Computed values

1. CO adsorbed on bare θ-TaN(0001), ending in Ta, coverage 1.12 per nm², intact: vdW-DF2 (remark: the surface is metastable, as it has a lower form) shortest bond from adsorbate C to surface Ta 2.03 Å